crystal & symmetry & theory & result \\
\hline
Mn3NiN & No. 221 & r²SCAN & net magnetic moment 2.12 μB per atom \\
TaWS2Se2 & No. 156 & r2SCAN+rVV10 & density of states within about 0.2 eV of the Fermi level 0.407 states/eV per atom \\